First-principles data

| Crystal | Space group | Functional | Theoretical Hubbard-I band gap, where it vanishes or is determined by a 4f level [eV] |
|---|---|---|---|
| CeNiGeN | P4/nmm | PBEsol with Hubbard-I f levels | 0.0 |
| Eu2Pd5AuH | #47 | PBEsol with Hubbard-I f levels | 0.0 |
| C15 EuIr2 | - | PBEsol with Hubbard-I f levels | 0.0 |
| CeYSc2O6 | #31 | PBEsol with Hubbard-I f levels | 3.6 |
| Sm2Mo2C3 | C2/m | PBEsol with Hubbard-I f levels | 0.0 |
| SmGa2Al2 | I4/mmm | PBEsol with Hubbard-I f levels | 0.0 |
| SmZnSi | #194 | PBEsol with Hubbard-I f levels | 0.0 |
| Na2EuScO4 | #166 | PBEsol with Hubbard-I f levels | 3.3 |